DFT results

Ru (P6_3/mmc, hexagonal), random distribution of Sb on the Ru sublattice, c = 12.0/100 per lattice site, no phonons, direction-averaged / r²SCAN + Kubo-Greenwood on PBEsol geometries / ρ0: 93.9 micro-ohm cm / residual resistivity per unit defect concentration: 7.8 μΩ cm per % of sites
the gas-phase dissociative electron attachment e⁻ + CoCp(NMe3) → Co(NMe3) + Cp⁻ / B2GP-PLYP-D3(BJ)//ωB97X-D3(BJ) (remark: not checked against measurements) / thermochemical threshold at 0 K: 2.05 eV
h-BN, O-on-N substitution adjacent to a B vacancy, at the measured lattice, charge 0, spin 1, about C2v symmetry, nucleus: N with 2 B at 1.40 Å, with the most spin, mean of 2 alike / DD-PBE0 on HSE06 geometries / ¹⁴N Fermi contact hyperfine constant: 38.1 MHz / ¹⁴N anisotropic hyperfine constant b (A∥ = a + 2b): 20.7 MHz / ¹⁴N NQCC: 4.50 MHz / net spin within the atom's Voronoi cell: 0.852 electrons
amorphous In-Ga-Zn oxide (In:Ga:Zn = 10:1:1), O atom (bonded to 2 In and 1 Zn; 2.71 Å from the defect) at an O vacancy holding one H (charge -1; as H on metal; the missing O was bonded to 3 In and 1 Zn; nearest metals In at 2.1 Å, In at 2.1 Å, Zn at 2.2 Å, In at 2.6 Å and Zn at 3.7 Å) / LAK on r²SCAN geometries (remark: such values missed their lab check; a learned potential made the glass; it may ionize in a larger cell; metals trap two of the electrons, and in HSE06 such forms are almost never as stable as charge +1) / C_Q(¹⁷O): 3.93 MHz
α-Al2O3, C-on-Al substitution adjacent to a Mg-on-Al substitution, charge +2, spin 1, about C1 symmetry, nucleus: Al with 6 O at 1.79 to 2.01 Å, 3.3 Å from the atom with the most spin / r²SCAN on HSE06 geometries (remark: the isotropic part lacks core polarization) / ²⁷Al Fermi contact coupling A_iso: -12.4 MHz / axial part b of the aluminum-27 hyperfine interaction (A∥ = A_iso + 2b): 0.51 MHz
bare TiN(100) surface, ordered monolayer of the alkyne C20H38 (R-C≡CH → RCC* + ½ H2, R = octadecyl), surface density 3.74 molecules per nm², 1 in each cell / BEEF-vdW on rev-vdW-DF2 geometries (remark: this kind of calculation missed its lab check; such changes were mostly too negative) / ΔΦ: 0.93 eV
diamond cubic Si (Fd-3m), Tc on Si's site, net spin 1 μB at charge 0 and 0 μB at charge -1 / HISS (remark: from an extrapolated curve; such barriers missed their lab check, and real ones can be far lower) / classical activation energy for hole capture at charge -1, from the CC diagram: 2.02 eV
adsorbate-free Ni(111) surface, ordered monolayer of the alcohol C8H18O (R-OH → RO* + ½ H2, R = octyl), surface density 3.85 molecules per nm², 1 in each cell / rev-vdW-DF2 (remark: not checked against measurements) / monolayer formation energy per molecule from the uncoated substrate and the vapor (negative values favorable): -1.21 eV / energy change per unit area on reaction of the gas with the uncoated surface (negative if energy is released): -4.6 eV/nm² / work function of the unfunctionalized surface: 5.37 eV
O_1 on monolayer MoTe2 / r²SCAN+rVV10 / shortest interatomic distance to Te at the top of the lowest hopping barrier: 1.98 angstrom / adatom z coordinate at the saddle point of the easiest hop, with the clean surface's topmost atom at z = 0: 1.30 angstrom / q_Bader(TS), lowest-barrier hop: -1.03 e / magnitude of the adatom's Hirshfeld magnetic moment (spin only) at the easiest hop's transition state: 0.04 μ_B
amorphous GaZnO_x (Ga/Zn = 5/1), O atom (bonded to 3 Ga and 1 Zn at 1.89 to 2.41 Å), pristine, quenched model 3 / LAK on r²SCAN geometries (remark: such values missed their lab check; a learned potential made the glass) / C_Q(¹⁷O): 3.09 MHz
OH adsorbed on GaN(10-10), with one F on each top Ga and one H on each top N, coverage 1.01 per nm², intact / HSE06-D3//r²SCAN+rVV10 (remark: not checked against measurements; a bond of the surface opens) / electronic adsorption energy ΔE_ads, exothermic negative: -0.41 eV
normal spinel MgAl2O4, Zn-on-Al substitution / hybrid DFT (HSE06) (remark: a lower state may be missing; not checked against measurements) / PL FWHM (300 K, electron capture, initial charge 0): 0.66 eV
amorphous In-Ga-Zn oxide (In:Ga:Zn = 2:1:2), O vacancy holding one H (charge 0; as H on metal; the missing O was bonded to 2 Ga and 1 Zn; nearest metals Ga at 1.7 Å, Zn at 1.9 Å, Ga at 2.3 Å, Zn at 3.0 Å and In at 3.4 Å) / DFT (r2SCAN) (remark: not checked against measurements; a learned potential made the glass; it may ionize in a larger cell; this form is never the stable one in HSE06) / standard deviation σ of the entire In, Ga and H hyperfine pattern in ESR: 121.8 mT / rms width of the whole ESR spectrum from In, Ga and H hyperfine coupling with the dominant nucleus omitted: 36.2 mT / PR_spin (fraction of cell, ≈160 atoms): 0.033
amorphous In2O3, In atom (neighbours O at 2.04, 2.10, 2.10 and 2.32 Å; nearest metal In at 3.16 Å; 1.62 Å from the defect) at an O vacancy with one H 3.3 Å away (charge 0; as H on metal; the missing O was bonded to 3 In; the metals nearest to the vacant site are In at 1.6 Å, In at 2.1 Å, In at 2.4 Å, In at 3.1 Å and In at 3.8 Å) / DFT (r2SCAN) (remark: not checked against measurements; a learned potential made the glass; this method's Ga and In couplings were 30 to 70% too small in two measured radicals; the isotropic part lacks core polarization; this form is never the stable one in HSE06) / isotropic part of the ¹¹⁵In hyperfine tensor: 1273 MHz / smallest-magnitude principal value of the ¹¹⁵In hyperfine tensor: 1222 MHz / ¹¹⁵In A-tensor principal value (middle by absolute value): 1228 MHz / strongest principal hyperfine coupling to the indium-115 nucleus: 1368 MHz
hydroxylated monoclinic HfO2(-111), with 2.3 terminal OH and 2.3 bridging OH per nm², band of the Hf-O stretch of O bonded to Hf and Si (one mode per cell) at the reacting site after the step O-H* + SiMe3Cl → O-SiMe3* + HCl, 1.3 nm² cell / r²SCAN+rVV10 (remark: the product may have lower forms; less sure, as it couples to atoms that were held) / band composition (share of the assigned motion): 53 %
(01-12) surface of α-AlF3 at its hexacoordinate site, ligand transfer F* + AlCl(CH3)2 → Cl* + AlF(CH3)2, which hands Cl to a top Al atom (originally bonded to 6 F; already with 1 Cl in place of as many F), A = 1.92 nm² per surface cell / r²SCAN+rVV10 (remark: not checked against measurements) / ΔE_ads before reaction (negative if bound): -2.25 eV